cubic nickel monoaluminide (NiAl) in Pm3̄m, glide by [001] on the (110) slip plane, under 3% compressive strain along the plane's normal, counting the work against that constant stress by r²SCAN → slip vector length 2.864 Å
non-crystalline In-Ga oxide of metal composition In:Ga = 1:5, Ga atom (with a share of the trapped electrons; neighbours O at 1.88, 1.92 and 2.02 Å; nearest metal Ga at 2.48 Å; 2.39 Å from the defect) at interstitial H (charge -1; as a hydroxyl; nearest metals Ga at 2.4 Å, Ga at 2.4 Å, In at 2.5 Å, In at 2.6 Å and Ga at 3.0 Å) by r²SCAN (remark: not checked against measurements; a learned potential made the glass; metals trap two of the electrons, and in HSE06 such forms are almost never as stable as charge +1; without the cell's charged background, about 0.2 eV higher per unit of positive charge; with the core hole its sign may differ) → initial-state Ga 1s binding-energy shift (relative to its element's mean in the defect-free film) -0.02 eV, initial-state Ga 1s binding-energy shift (relative to the same atom without the defect) -0.27 eV
single gas-phase pair of neutral F and Ca atoms, lowest electronic state found, head-on collision, by centre-of-mass energy by scalar-relativistic Hartree-Fock (remark: not checked against measurements) → distance of closest approach (at 1000 eV) 0.3725 Å, distance of closest approach (at 3000 eV) 0.228 Å
surface-hydroxylated (0001) α-Al₂O₃ (areal density of bridging OH = 15.3 nm⁻²), Al atom (bonded to 3 Br, and to 3 O of the surface) of intact adsorbed AlBr3, coverage 0.73 per nm² by HSE06 ΔSCF on r2SCAN+rVV10 geometries (remark: its lab check passed, but had no case like this) → core-level Al 2p3/2 binding-energy shift (relative to the substrate's own line) 1.30 eV
diamond-cubic germanium in Fd3̄m, Fᵢ-Fᵢ pair, at the measured lattice, charge 0, atom: Ge with 2 F at 1.94 to 2.15 Å and 3 Ge at 2.42 to 2.44 Å, 1.9 Å from the defect by r2SCAN ΔSCF (remark: such values missed their lab check; one k-point can split like atoms by about 0.3 eV) → core-level Ge 2p binding-energy shift (relative to the perfect crystal) 0.74 eV, initial-state part of the Ge 2p shift (relative to the perfect crystal) 0.44 eV, final-state (screening) part of the Ge 2p shift (relative to the perfect crystal) 0.30 eV
ethylenediamine-promoted Si–Ge bond hydrolysis of the SiGe cluster model Si(GeH₃)(OH)₂-GeH₃ in water, 3 further explicit waters, etchant at 1 mol/L, associative path by r2SCAN-D4/SMD//B3LYP-D4 (remark: this method missed its lab check; in ωB97M-V/SMD it lies below a neighboring minimum, so is no barrier from that side) → Gibbs energy of the second transition state relative to the separated reactants (Si-Ge breaks and H transfer, 25 °C) 21.4 kJ/mol
alpha-aluminium fluoride, W_Al by r2SCAN with HSE06 band edges → lowest stable charge -2 e
low-density amorphous InGaZnO₄ (5.24 g/cm³) containing one interstitial O₂ molecule, at a site beside a void where it rests at charge 0 as a triplet O2 molecule, with O bonded to no metal, and O bonded to no metal, Fermi level at the conduction band minimum, against O2 gas by DD-PBE0 (remark: a learned potential made the glass; not checked against measurements, and a related check on crystals missed; without dispersion; one site in one model) → formation energy (charge 0) -0.02 eV
fluorine loss from adsorbed SiH₃F (SiH₃F* → SiH₃* + F*) on the Si/Ti-terminated C54-TiSi₂(131) slab with bulk axes a < b < c by optB88-vdW//rev-vdW-DF2 (remark: not checked against measurements) → reaction energy (each species adsorbed separately) -1.03 eV
gaseous trimethoxy(phenyl)silane (SiPh(OMe)3), Si atom (bonded to 3 O and C), isolated molecule by PBEsol ΔSCF on r2SCAN+rVV10 geometries → core-level Si 2p3/2 binding energy (from the vacuum level, calibrated to one measured line) 107.02 eV, core-level Si 2p3/2 binding-energy shift (relative to Si bonded to 4 H in gaseous SiH4) -0.08 eV
tetragonal (P42/nmc) phase of Hf₀.₅Zr₀.₅O₂ doped with Al on 6.25% of cation sites, with 1.56% of the O sites vacant for charge compensation, clamped to the polar phase's (001) plane at 0% biaxial strain, in its own lowest orientation, one quasi-random Hf15Zr15Al2O63 cell by GGA-PBEsol (remark: not checked against measurements; the tetragonal cell is distorted, and is tetragonal only on average) → shortest edge of the pseudocubic cell 5.014 Å, middle edge of the pseudocubic cell 5.072 Å, longest edge of the pseudocubic cell 5.230 Å
reaction Ir(CH2CHCHCH2)(Cp)* + H* → Ir(CH2CHCHCH2)* + CpH* on Ir(111) by rev-vdW-DF2 (remark: this method puts whole depositions too far uphill) → reaction energy (each species adsorbed separately) -2.62 eV
FE o-phase ZrO₂ (Pca2_1) containing substitutional Al (12.5% of cations, filling adjacent bc cation planes in turn) and compensating O vacancies (3.12% of O sites), stress-free, Zr28Al4O62 cell by r2SCAN+rVV10 (remark: the polar phase is strongly distorted; linear only in small fields) → mean static permittivity (at fixed strain) 32.6, static permittivity along the long axis a (at fixed strain) 20.0, static permittivity along b (at fixed strain) 29.8, static permittivity along the polar axis c (at fixed strain) 48.0
the gas-phase reaction BiMe2(iPr) → BiMe2 + iPr by a collision-limit estimate on PBE0-D3(BJ) (remark: not checked against measurements) → log10 of an upper bound on the high-pressure rate constant in s⁻¹ (200 °C) -0.3, log10 of an upper bound on the high-pressure rate constant in s⁻¹ (300 °C) 3.2, log10 of an upper bound on the high-pressure rate constant in s⁻¹ (400 °C) 5.6
gaseous AlOCl2, name: dichlorooxoaluminium by ωB97M-V//ωB97X-D3(BJ) → change in the cation's energy on relaxing from the neutral's geometry (the cation is rearranged) -1.85 eV, change in the anion's energy on relaxing from the neutral's geometry -0.52 eV
hydroxylated m-ZrO₂(1̄11), bridging OH coverage 4.5 nm⁻², reaction Mo(CO)6 → Mo(CO)5* + CO, 1.33 nm² cell, gas at 10 Pa by transition-state theory on ωB97M-V//r2SCAN+rVV10 (remark: r2SCAN+rVV10 missed its lab check on sticking probabilities) → Arrhenius activation energy of the reaction from the adsorbed state (250 °C) 1.11 eV, log10 of the rate constant of the reaction from the adsorbed state in s⁻¹ (250 °C) 1.9, log10 of the reverse rate constant in s⁻¹ (250 °C) 5.9, log10 of the reaction probability per collision (250 °C) -8.9
P21/c monoclinic phase of HfO₂ with Ni dopants at 9.38% of cation sites and charge-neutralizing O vacancies at 4.69% of sites, stress-free, one quasi-random Hf29Ni3O61 cell by r2SCAN+rVV10 (remark: not checked against measurements; an electronic state is unsure) → mean optical permittivity 4.52
gaseous SiCl2(OtBu)⁻, singlet, anion of: (tert-butoxo)dichlorosilicon by ωB97X-D3(BJ) → zero-point energy 3.524 eV
intermediate in the aqueous cleavage of the Ge-Ge bond of GeH2F-GeH3 (a cluster model of germanium) by HF, 3 further explicit waters, etchant at 1 mol/L, associative path; at this point: adduct by ωB97M-V/SMD//B3LYP-D4 → Ge-Ge Wiberg bond order (bond to the leaving group) 0.97, intrinsic atomic orbital charge on the central Ge 0.74 e, intrinsic atomic orbital charge on the leaving Ge 0.25 e
Mo(110)/a-Al₂O₃/Mo(110) stack with 6.2 extra O atoms per nm², O atom (bonded to 2 Al at 1.69 to 1.72 Å with an angle of 141°; 2.5 Å from the defect's centre; 2.6 Å into the amorphous Al2O3 from the electrode's outer plane) at a Mo vacancy (0.3 Å outside the electrode's outer plane) in a stack by LAK ΔSCF on r2SCAN geometries (remark: atoms' shifts narrowly missed their lab check; one small model of the interface; the stack has a lower, rebuilt form; the shift's zero is unsure by a few tenths of an eV) → core-level O 1s binding-energy shift (relative to the mean line 3 to 5.5 Å from the metal in the amorphous Al2O3 without the defect) -1.71 eV
Mo at the fcc Cu Σ5 (210)[001] symmetric tilt GB, one solute atom per 0.86 nm² by RPBE (remark: only its sign in r2SCAN was checked against measurements) → Rice-Wang change in the work of separation per solute atom (negative if embrittling) (solute left where the cleavage finds it) 1.07 eV
monoclinic hafnia, Moᵢ, charge +1, spin 1/2, about C1 symmetry, nucleus: Mo with 6 O at 2.10 to 2.23 Å and 3 Hf at 2.58 to 2.70 Å, part of the defect and with the most spin by r2SCAN on HSE06 geometries (remark: not checked against measurements) → quadrupole coupling eQVzz/h of ⁹⁵Mo 4.95 MHz
gaseous MoO2(OiPr), name: isopropoxodioxomolybdenum by r2SCAN-D4//ωB97X-D3(BJ) (remark: not checked against measurements) → vertical ionization energy 8.56 eV, adiabatic ionization energy 8.25 eV, vertical electron affinity 1.32 eV, adiabatic electron affinity 1.56 eV, anion vertical detachment energy 1.65 eV
Si(111):H with one H per top Si, etch step (*Si)SiCl3 + HCl(g) → *SiH + SiCl4(g) (HCl breaking the last Si-Si back bond; once the site has reacted with 2 HCl), 1.15 nm² cell by transition-state theory on ωB97M-V//r2SCAN+rVV10 with a CCSD(T) cluster correction (remark: r2SCAN+rVV10 missed its lab check on barriers; a higher saddle may lie on the way; other bonds change too) → log10 of the rate of crossing the barrier in s⁻¹ (from the gas at 1 Torr, per free site, 25 °C) -27.5, log10 of the rate of crossing the barrier in s⁻¹ (from the gas at 1 Torr, per free site, 250 °C) -14.4, log10 of the rate of crossing the barrier in s⁻¹ (from the gas at 1 Torr, per free site, 600 °C) -7.3, log10 of the rate constant of crossing the barrier in s⁻¹ (from the adsorbed state, 25 °C) -21.4, log10 of the rate constant of crossing the barrier in s⁻¹ (from the adsorbed state, 250 °C) -7.3
amorphous In-Ga-Zn oxide (In:Ga:Zn = 5:1:6), O atom (bonded to 1 In and 2 Zn; 1.61 Å from the defect) at an O vacancy holding two H (charge +2; as one H on metal and a hydroxyl; the missing O was bonded to 2 In and 1 Ga; nearest metals Ga at 1.7 Å, In at 2.1 Å, Zn at 3.2 Å, In at 3.3 Å and Zn at 3.4 Å) by LAK on r2SCAN geometries (remark: such values missed their lab check; a learned potential made the glass) → quadrupole coupling C_Q of ¹⁷O 2.99 MHz
cubic titanium carbide (TiC) in Fm3̄m, silicon diffusing by the vacancy mechanism, on C's site, paired with a vacancy of C by RPBE on r2SCAN geometries (remark: not checked against measurements; activation energies built on it missed their lab check) → migration barrier (in all three dimensions) 1.91 eV, top of the highest hop in which the guest moves (above the lowest guest-vacancy pair) 1.36 eV
gaseous ReO2Cl2, name: dichlorodioxorhenium by binary-encounter-Bethe (BEB) theory on Hartree-Fock orbitals with an ωB97M-V threshold (remark: not checked against measurements; its ionization threshold is unsure; Hartree-Fock's electronic state may differ from DFT's) → total electron-impact ionization cross section at 70 eV 11.5 Å², total electron-impact ionization cross section at 100 eV 11.5 Å², total electron-impact ionization cross section at 200 eV 9.59 Å², total electron-impact ionization cross section at 500 eV 5.84 Å², total electron-impact ionization cross section at 1000 eV 3.59 Å²
gas-phase reaction Ni(Me-amd)2 → NiH(Me-amd) + CH3NC(CH3)NCH2, Me-amd: N,N'-dimethylacetamidinate by ωB97M-V (remark: this method missed its lab check on main-group barriers; the saddle lies below the separated products; a bond opens before this saddle, over an unknown barrier; the products need a change of spin) → activation enthalpy at 298 K (one step) 141.2 kJ/mol, activation entropy at 298 K and 1 bar (one step) -26 J/(mol K)
interstitially incorporated Pd in amorphous Ta₄N₅, relaxed from the largest voids, mean over sites by RPBE on r2SCAN geometries (remark: not checked against measurements; a learned potential made the glass; the glass settled further at some sites) → solution energy (against bulk Pd) 0.68 eV
Mo(110) (clean surface), reaction PhSH → S* + C6H5* + H* (in which further bonds part too; PhSH = benzenethiol), 1.12 nm² cell by r2SCAN+rVV10 (remark: this method missed its lab check on barriers) → activation barrier (from the adsorbed state) 0.54 eV, transition-state energy (relative to the separated reactants) -3.26 eV
amorphous In-Ga-Zn-O (In:Ga:Zn = 5:1:3), O atom (bonded to 3 In and 1 Zn; 2.99 Å from the defect) at interstitial H (charge +1; as a hydroxyl; nearest metals Zn at 2.3 Å, Zn at 2.6 Å, In at 2.6 Å, In at 2.6 Å and Ga at 2.8 Å) by r²SCAN (remark: not checked against measurements; a learned potential made the glass; without the cell's charged background, about 0.2 eV higher per unit of positive charge; with the core hole its sign may differ) → initial-state O 1s binding-energy shift (relative to its element's mean in the defect-free film) -0.04 eV, initial-state O 1s binding-energy shift (relative to the same atom without the defect) -0.12 eV
amorphous SiO2 with 1.4 free OH per nm², etch step (*O)3SiF + HF(g) + HF(g) → (*O)2SiF2 + *OH + HF(g) (HF breaking the Si-O back bond, with a second HF as the proton's relay), at the Si that starts bonded to F at 1.58, O at 1.63, O at 1.63 and O at 1.65 Å, whose 1.65 Å bond breaks, 1.45 nm² cell by rev-vdW-DF2//r2SCAN+rVV10 (remark: not checked against measurements; one patch of a glass that a learned potential made; one site of one small amorphous model; other bonds change too; the surface is metastable, as it has a lower form) → reaction energy (from the separated reactants to the separated products) -1.78 eV, reaction energy (from the separated reactants to the adsorbed products, before desorption) -2.24 eV, desorption energy of the gaseous product 0.45 eV